Computed values

- SrAuIn (Pnma), structure optimized with r2SCAN, axes chosen so that c > a > b: HSE06 product ρλ of resistivity and mean free path (constant mean free path, along a) 37.5 ×10⁻¹⁶ Ω m², product ρλ of resistivity and mean free path (constant mean free path, along b) 22.7 ×10⁻¹⁶ Ω m², product ρλ of resistivity and mean free path (constant mean free path, along c) 24.0 ×10⁻¹⁶ Ω m², product ρλ of resistivity and mean free path (constant mean free path, from the conductivity's mean over directions) 26.7 ×10⁻¹⁶ Ω m²
- MgZr2 (R-3m), r²SCAN geometry: r2SCAN product ρλ of resistivity and mean free path (constant mean free path, along a) 14.8 ×10⁻¹⁶ Ω m², product ρλ of resistivity and mean free path (constant mean free path, along c) 97.9 ×10⁻¹⁶ Ω m², product ρλ of resistivity and mean free path (constant mean free path, from the conductivity's mean over directions) 20.6 ×10⁻¹⁶ Ω m²
- YZn5 (P6/mmm), r²SCAN geometry: PBEsol product ρλ of resistivity and mean free path (constant mean free path, along a) 14.7 ×10⁻¹⁶ Ω m², product ρλ of resistivity and mean free path (constant mean free path, along c) 12.8 ×10⁻¹⁶ Ω m², product ρλ of resistivity and mean free path (constant mean free path, from the conductivity's mean over directions) 14.0 ×10⁻¹⁶ Ω m²
- Hf6PtAl2 (P-62m), r2SCAN structure: PBEsol product ρλ of resistivity and mean free path (constant mean free path, along a) 34.7 ×10⁻¹⁶ Ω m², product ρλ of resistivity and mean free path (constant mean free path, along c) 6.18 ×10⁻¹⁶ Ω m², product ρλ of resistivity and mean free path (constant mean free path, from the conductivity's mean over directions) 13.7 ×10⁻¹⁶ Ω m²
- Pd2Be (I4/mmm): LAK (remark: not checked against measurements) product ρλ of resistivity and mean free path (constant mean free path, along a) 8.85 ×10⁻¹⁶ Ω m², product ρλ of resistivity and mean free path (constant mean free path, along c) 9.99 ×10⁻¹⁶ Ω m², product ρλ of resistivity and mean free path (constant mean free path, averaged over directions) 9.20 ×10⁻¹⁶ Ω m²
- CsCl-type CaHg (Pm-3m), r²SCAN geometry: LAK product ρλ of resistivity and mean free path (constant mean free path) 10.5 ×10⁻¹⁶ Ω m²
- HfRhSn (P-62c), r²SCAN geometry: PBEsol product ρλ of resistivity and mean free path (constant mean free path, along a) 87.2 ×10⁻¹⁶ Ω m², product ρλ of resistivity and mean free path (constant mean free path, along c) 16.5 ×10⁻¹⁶ Ω m², product ρλ of resistivity and mean free path (constant mean free path, from the conductivity's mean over directions) 36.0 ×10⁻¹⁶ Ω m²
- D024 TiPt3 (P63/mmc), r2SCAN structure: r2SCAN + SOC product ρλ of resistivity and mean free path (constant mean free path, along a) 117 ×10⁻¹⁶ Ω m², product ρλ of resistivity and mean free path (constant mean free path, along c) 53.1 ×10⁻¹⁶ Ω m², product ρλ of resistivity and mean free path (constant mean free path, from the conductivity's mean over directions) 83.5 ×10⁻¹⁶ Ω m²
- chromium tetraboride (CrB4) (Immm), relaxed using the r2SCAN functional, a the shortest axis and c the longest: PBEsol (remark: the lattice has imaginary phonons at 295 K in one or more functionals) product ρλ of resistivity and mean free path (constant mean free path, along a) 82.3 ×10⁻¹⁶ Ω m², product ρλ of resistivity and mean free path (constant mean free path, along b) 22.7 ×10⁻¹⁶ Ω m², product ρλ of resistivity and mean free path (constant mean free path, along c) 30.7 ×10⁻¹⁶ Ω m², product ρλ of resistivity and mean free path (constant mean free path, from the conductivity's mean over directions) 33.7 ×10⁻¹⁶ Ω m²
- LiIrB (Fddd), relaxed using the r2SCAN functional, a the shortest axis and c the longest: PBEsol product ρλ of resistivity and mean free path (constant mean free path, along a) 56.0 ×10⁻¹⁶ Ω m², product ρλ of resistivity and mean free path (constant mean free path, along b) 42.3 ×10⁻¹⁶ Ω m², product ρλ of resistivity and mean free path (constant mean free path, along c) 80.0 ×10⁻¹⁶ Ω m², product ρλ of resistivity and mean free path (constant mean free path, from the conductivity's mean over directions) 55.6 ×10⁻¹⁶ Ω m²
- Lu5Ge3 (P6_3/mcm), r²SCAN geometry: r2SCAN + SOC product ρλ of resistivity and mean free path (constant mean free path, along a) 45.7 ×10⁻¹⁶ Ω m², product ρλ of resistivity and mean free path (constant mean free path, along c) 30.7 ×10⁻¹⁶ Ω m², product ρλ of resistivity and mean free path (constant mean free path, from the conductivity's mean over directions) 39.3 ×10⁻¹⁶ Ω m²
- L12 NbRu3 (Pm-3m), r²SCAN geometry: r2SCAN + SOC product ρλ of resistivity and mean free path (constant mean free path) 4.92 ×10⁻¹⁶ Ω m²
- Cu3SbSe4 (I-42m), r2SCAN structure: r2SCAN product ρλ of resistivity and mean free path (constant mean free path, along a) 46.6 ×10⁻¹⁶ Ω m², product ρλ of resistivity and mean free path (constant mean free path, along c) 70.5 ×10⁻¹⁶ Ω m², product ρλ of resistivity and mean free path (constant mean free path, from the conductivity's mean over directions) 52.5 ×10⁻¹⁶ Ω m²
- CsCl-type LiPb, r²SCAN geometry: r2SCAN + SOC (remark: the lattice has imaginary phonons at 295 K in one or more functionals) product ρλ of resistivity and mean free path (constant mean free path) 10.4 ×10⁻¹⁶ Ω m²
- ordered Mg0.5Zn0.5Ag (Fm-3m), r²SCAN geometry: r2SCAN product ρλ of resistivity and mean free path (constant mean free path) 8.81 ×10⁻¹⁶ Ω m²
- hexagonal barium titanium selenide, r²SCAN geometry: HSE06 (remark: without dispersion, so weakly bound layers or chains may lie too far apart; its Fermi surface is small, so slight doping could change this greatly; this method found a gap on its coarse mesh, which may be false) product ρλ of resistivity and mean free path (constant mean free path, along a) 424 ×10⁻¹⁶ Ω m², product ρλ of resistivity and mean free path (constant mean free path, along c) 351 ×10⁻¹⁶ Ω m², product ρλ of resistivity and mean free path (constant mean free path, from the conductivity's mean over directions) 397 ×10⁻¹⁶ Ω m²
- YNiGe3 (Cmmm), r2SCAN structure, axes a < c < b: r2SCAN + SOC product ρλ of resistivity and mean free path (constant mean free path, along a) 15.5 ×10⁻¹⁶ Ω m², product ρλ of resistivity and mean free path (constant mean free path, along b) 55.8 ×10⁻¹⁶ Ω m², product ρλ of resistivity and mean free path (constant mean free path, along c) 17.1 ×10⁻¹⁶ Ω m², product ρλ of resistivity and mean free path (constant mean free path, from the conductivity's mean over directions) 21.3 ×10⁻¹⁶ Ω m²
- Ba5Al5Pb (P-6m2), r2SCAN structure: r2SCAN + SOC product ρλ of resistivity and mean free path (constant mean free path, along a) 45.6 ×10⁻¹⁶ Ω m², product ρλ of resistivity and mean free path (constant mean free path, along c) 49.3 ×10⁻¹⁶ Ω m², product ρλ of resistivity and mean free path (constant mean free path, from the conductivity's mean over directions) 46.8 ×10⁻¹⁶ Ω m²
- Pd5B2 (C2/c), structure optimized with r2SCAN, axes chosen so that a > c > b: PBEsol product ρλ of resistivity and mean free path (constant mean free path, from the conductivity's mean over directions) 15.2 ×10⁻¹⁶ Ω m²
- D011 Al3Ni: RPBE (remark: not checked against measurements) product ρλ of resistivity and mean free path (constant mean free path, along a) 18.6 ×10⁻¹⁶ Ω m², product ρλ of resistivity and mean free path (constant mean free path, along b) 12.2 ×10⁻¹⁶ Ω m², product ρλ of resistivity and mean free path (constant mean free path, along c) 15.9 ×10⁻¹⁶ Ω m², product ρλ of resistivity and mean free path (constant mean free path, averaged over directions) 15.1 ×10⁻¹⁶ Ω m²
- Y3Os (Pnma), r2SCAN-relaxed structure, c < a < b: PBEsol product ρλ of resistivity and mean free path (constant mean free path, along a) 33.4 ×10⁻¹⁶ Ω m², product ρλ of resistivity and mean free path (constant mean free path, along b) 32.4 ×10⁻¹⁶ Ω m², product ρλ of resistivity and mean free path (constant mean free path, along c) 30.1 ×10⁻¹⁶ Ω m², product ρλ of resistivity and mean free path (constant mean free path, from the conductivity's mean over directions) 31.9 ×10⁻¹⁶ Ω m²
- Ni5Sb2 (C2/m), structure optimized with r2SCAN, axes chosen so that a > c > b: r2SCAN + SOC product ρλ of resistivity and mean free path (constant mean free path, from the conductivity's mean over directions) 10.3 ×10⁻¹⁶ Ω m²
- FeSi-type PdGa, r²SCAN geometry: LAK product ρλ of resistivity and mean free path (constant mean free path) 15.8 ×10⁻¹⁶ Ω m²
- LiLaSn2 (Cmcm), r2SCAN-relaxed structure, c < a < b: r2SCAN product ρλ of resistivity and mean free path (constant mean free path, along a) 24.2 ×10⁻¹⁶ Ω m², product ρλ of resistivity and mean free path (constant mean free path, along b) 76.4 ×10⁻¹⁶ Ω m², product ρλ of resistivity and mean free path (constant mean free path, along c) 25.5 ×10⁻¹⁶ Ω m², product ρλ of resistivity and mean free path (constant mean free path, from the conductivity's mean over directions) 32.1 ×10⁻¹⁶ Ω m²